{"formula": "Bi₃Sr₅O", "sg": "Fmmm", "case": "neutral Sr_Bi defect (site 1 of 3), periodic cell with 36 atoms", "xc": "GGA-PBEsol", "remark": "doubtful: the average over energy may be far from the value at the Fermi level itself, and can even change the other way", "density of electronic states g(E) within roughly 0.4 eV on either side of the Fermi level [states/eV per atom]": 0.283}
{"formula": "Hf₃Te₂", "sg": "I4/mmm", "case": "vanadium replacing hafnium (10-fold site), on 1 of 15 sublattice sites", "xc": "HSEsol", "density of electronic states g(E) within roughly 0.4 eV on either side of the Fermi level [states/eV per atom]": 0.365}
{"formula": "Ta₃SiGe₄", "sg": "P4̄3m", "xc": "SCAN", "theoretical Eg [eV]": 0.00}
{"formula": "PtI3", "sg": "C2/c", "case": "Pd substituting for Pt (6-fold site), 1 in 8", "xc": "HSE06", "theoretical width of the largest electronic gap close to EF [eV]": 0.837, "theoretical energy separation between the highest filled and lowest empty states [eV]": 0.837}
{"formula": "(010) Al₂In₃P₄As surface", "sg": "Imm2", "case": "thickness t = 8.1 Å", "xc": "HSE06", "mean distance to the closest neighbouring atom [Å]": 2.439, "film thickness (nucleus to nucleus) [Å]": 6.766, "shortest nearest-neighbor distance [Å]": 2.336}
{"formula": "NbHfN₂", "sg": "P6̄m2", "case": "Bi_Nb defect (site 1 of 2), on 1 of 12 sublattice sites", "xc": "GGA-PBEsol", "density of electronic states g(E) within roughly 0.4 eV on either side of the Fermi level [states/eV per atom]": 0.304}
{"formula": "Sr2CoReO6", "sg": "P21/c", "case": "(010) surface, 11.0 Å film", "xc": "GGA-PBEsol", "remark": "not the ground state", "largest on-site spin moment [μB]": 2.232}
{"formula": "Hf₃Si₂", "sg": "P4/mbm", "xc": "r2SCAN+rVV10", "density of electronic states g(E) within roughly 0.4 eV on either side of the Fermi level [states/eV per atom]": 0.617}
{"formula": "(112̄0) NiPd surface", "sg": "P3m1", "case": "thickness t = 7.9 Å", "xc": "r²SCAN", "density of electronic states g(E) within roughly 0.2 eV on either side of the Fermi level [states/eV per atom]": 0.888, "degree of spin polarisation around EF [%]": -56.24, "largest on-site spin moment [μB]": 1.141}
{"formula": "AlMn₆V₅", "sg": "Immm", "case": "neutral Va_V defect (site 1 of 3), periodic cell with 24 atoms", "xc": "r²SCAN", "remark": "doubtful", "average nearest-neighbor outward relaxation at the defect site [Å]": -0.085, "maximum host-atom displacement Δr_max [Å]": 0.105}
{"formula": "Hg₂Cd₃S₂Se₃", "sg": "R3m", "xc": "r²SCAN", "formation energy per atom [eV/atom]": -0.56}
{"formula": "2H-tantalum(IV) selenide", "sg": "P6₃/mmc", "case": "Ru_Ta defect, on 1 of 8 sublattice sites", "xc": "LDA", "density of electronic states g(E) within roughly 0.4 eV on either side of the Fermi level [states/eV per atom]": 0.482, "total spin magnetic moment of the cell [μB]": 0.005, "largest on-site spin moment [μB]": 0.001}
{"formula": "HfTiN", "sg": "C2/m", "case": "(001) surface, 4.8 Å film", "xc": "PBEsol+DMFT", "largest long-lived d-shell local moment in the paramagnetic state [μB]": 0.145, "maximum instantaneous local moment of a d shell [μB]": 1.479, "mass enhancement m*/m": 1.109}
{"formula": "Al3PAs2", "sg": "P63mc", "case": "(10-10) surface, 3.4 Å film", "xc": "HSEsol", "theoretical Eg [eV]": 3.31}
{"formula": "Pt₃Pd₅Mo₄", "sg": "C2", "xc": "r²SCAN", "average distance between Pt and its 12 nearest neighbours [Å]": 2.767, "average distance between Pd and its 12 nearest neighbours [Å]": 2.769}
{"formula": "AlIn₂Hf₉", "sg": "P4/mmm", "case": "neutral Hᵢ defect, 24-atom supercell, referenced to the pure elements", "xc": "optB88-vdW", "remark": "doubtful: it includes the strain energy of another functional's geometry", "E_form [eV]": -0.54}
{"formula": "InSbS", "sg": "Cm", "case": "atomically thin sheet, 1-layer slab", "xc": "rev-vdW-DF2", "remark": "doubtful", "CBM depth below vacuum [eV]": 5.38}
{"formula": "(0001) Al₃Ti₄ surface", "sg": "P6₃/m", "case": "thickness t = 9.0 Å", "xc": "HSE06", "remark": "doubtful: it includes the strain energy of another functional's geometry", "surface energy per unit area [J m⁻²]": 1.95}
{"formula": "(010) GaBiO₃ surface", "sg": "Pmc2₁", "case": "thickness t = 11.8 Å", "xc": "HISS", "theoretical Eg [eV]": 2.82}
{"formula": "Al₄Sc₃YO₁₂", "sg": "Pm", "xc": "HSE06", "formation energy per atom [eV/atom]": -3.43}
{"formula": "Zn₆Ir₂Mg", "case": "thin (112̄0)-oriented layer, ~7 Å slab cut parallel to the {10-10} planes of the hexagonal parent structure", "xc": "HISS+SOC", "theoretical Eg [eV]": 0.00}
{"formula": "Al₈Fe₄Sc", "sg": "I4/mmm", "case": "Ni_Fe defect, on 1 of 8 sublattice sites", "xc": "PBEsol+DMFT", "largest long-lived d-shell local moment in the paramagnetic state [μB]": 1.070, "maximum instantaneous local moment of a d shell [μB]": 1.908}
{"formula": "β-KP2SbSe6", "sg": "P21", "case": "Ba substituting for K, 1 in 4", "xc": "PBE0", "remark": "doubtful", "theoretical width of the largest electronic gap close to EF [eV]": 1.569}
{"formula": "LiH2N", "case": "Ni substituting for Li in a sheet, 12.5% Ni", "xc": "HSE06", "remark": "doubtful: the cells may differ in a second way, such as a distortion that only some of them made, so their differences needn't come from the stated change", "VBM depth below vacuum [eV]": 3.97}
{"formula": "Rh₃Y₂Ge", "sg": "R3̄m", "case": "Si_Ge defect, on 1 of 4 sublattice sites", "xc": "HSE06", "energy of substitution [eV]": -0.46}
{"formula": "IrY₂Si₂", "case": "thin (100)-oriented layer, thickness t ≈ 13 Å (ordered-cell indices), Lu substitution at the outermost Y sites", "xc": "HISS+SOC", "work function Φ [eV]": 3.72}
{"formula": "ZrSr₆O₈", "sg": "Fm3̄m", "xc": "vdW-DF2", "VRH shear modulus G [GPa]": 53.33, "Young's modulus (Voigt–Reuss–Hill average) [GPa]": 131.4, "elastic stiffness c11 [GPa]": 153.7, "elastic stiffness c12 [GPa]": 45.93}
{"formula": "W₂Ti", "sg": "I4/mmm", "xc": "MVS", "density of electronic states g(E) within roughly 0.2 eV on either side of the Fermi level [states/eV per atom]": 0.963, "average band velocity magnitude at EF [10⁵ m/s]": 4.253}
{"formula": "Au₅Cr₃", "sg": "Cmmm", "xc": "HSE06", "remark": "not the ground state", "cell volume per atom [Å^3/atom]": 17.4}
{"formula": "Al₂AgLiS₄", "sg": "I4̄2m", "case": "neutral Va_S defect, 40-atom supercell, referenced to the pure elements", "xc": "GGA-PBEsol", "E_form [eV]": 3.07}
{"formula": "VNb₂CN₂", "sg": "P3m1", "xc": "HSEsol", "density of electronic states g(E) within roughly 0.4 eV on either side of the Fermi level [states/eV per atom]": 0.310}
{"formula": "In4Ga2PAs5", "sg": "P1", "case": "neutral In vacancy (site 2 of 4), 36-atom cell", "xc": "HSE06", "theoretical width of the largest electronic gap close to EF [eV]": 0.504, "theoretical energy separation between the highest filled and lowest empty states [eV]": 0.000}